DFT results

r²SCAN+rVV10 run on stepped 4H-SiC(0001) surface with bilayer steps, H-terminated except at the reaction site, reaction SiHCl(g) → SiHCl* (addition to dangling bonds; the Si atom bridges the two sites) at two neighbouring atoms of a step's edge (bare C and bare C), surface supercell of 2.62 nm² finished: R_Si–C (product, shorter of two bonds formed) = 1.97 Å, length of the longer of the two newly formed Si–C bonds in the product = 2.01 Å